First-principles data

| crystal | case | theory | remark | result |
|---|---|---|---|---|
| indium gallium oxide (amorphous, 1 In per 1 Ga) | Ga atom (bonded to 4 O; 3.66 Å from the defect) at an O vacancy (charge 0; the missing O was bonded to 2 In and 2 Ga; nearest metals In at 2.0 Å, Ga at 2.0 Å, Ga at 2.4 Å, In at 2.9 Å and In at 3.4 Å) | DFT-r2SCAN | such values missed their lab check; a learned potential made the glass | quadrupole coupling C_Q of ⁷¹Ga -20.2 MHz; field-gradient asymmetry η 0.59 |
| amorphous multicomponent oxide with In, Ga and Zn cations in a mole ratio of 2:1:2 | O atom (bonded to 3 In at 2.10 to 2.15 Å), no defects, quench #6 | HSE06 on r2SCAN geometries | such values missed their lab check; a learned potential made the glass | quadrupole coupling C_Q of ¹⁷O 3.15 MHz |
| OH-terminated α-cristobalite SiO<sub>2</sub>(101) with 4.9 single Si-OH groups per nm² | band of the symmetric C-H stretch of CH3 bonded to C (one mode per cell) at the reacting site after the step O-H* + SiMe3(OEt) → O-SiMe2(OEt)* + CH4, 1.6 nm² surface cell | r2SCAN+rVV10 | such values missed their lab check in r2SCAN+rVV10; the product may have lower forms | harmonic wavenumber 3028 cm-1; anharmonic wavenumber (Morse estimate) 2901 cm-1; harmonic wavenumber with D in place of H 2179 cm-1 |
| amorphous Ga2O3 | Ga atom (bonded to 4 O; 2.38 Å from the defect) at an O vacancy holding two H (charge +2; as one H on metal and a hydroxyl; the missing O was bonded to 3 Ga; nearest metals Ga at 1.9 Å, Ga at 2.3 Å, Ga at 2.5 Å, Ga at 2.7 Å and Ga at 2.9 Å) | DFT-r2SCAN | such values missed their lab check; a learned potential made the glass | quadrupole coupling C_Q of ⁷¹Ga 27.2 MHz; field-gradient asymmetry η 0.57 |